DFT results

Formula  Symmetry  Case  Method  Result
NbO2  P2_1/c, #14  valence-band holes  HSE06 + SOC  highest power factor normalised by the relaxation time at 300 K 8.9 ×10¹⁰ W/(m K² s); highest power factor normalised by the relaxation time at 600 K 23 ×10¹⁰ W/(m K² s); highest power factor normalised by the relaxation time at 900 K 31 ×10¹⁰ W/(m K² s)
Be2SnGeP4  I-4, #82  n-type conduction  HSE06 + SOC  max. power factor/τ (Seebeck magnitude ≥ 100 μV/K, T = 300 K) 7.2 ×10¹⁰ W/(m K² s); max. power factor/τ (Seebeck magnitude ≥ 100 μV/K, T = 600 K) 33 ×10¹⁰ W/(m K² s)
CaTi2O5  C2, #5  n-type conduction  r2SCAN + SOC  highest power factor normalised by the relaxation time at 300 K 5.5 ×10¹⁰ W/(m K² s); highest power factor normalised by the relaxation time at 600 K 14 ×10¹⁰ W/(m K² s); highest power factor normalised by the relaxation time at 900 K 22 ×10¹⁰ W/(m K² s)
Zn3GeF8  Cm  holes  HSE06 + SOC  highest power factor normalised by the relaxation time at 300 K 10 ×10¹⁰ W/(m K² s); highest power factor normalised by the relaxation time at 600 K 16 ×10¹⁰ W/(m K² s); highest power factor normalised by the relaxation time at 900 K 18 ×10¹⁰ W/(m K² s)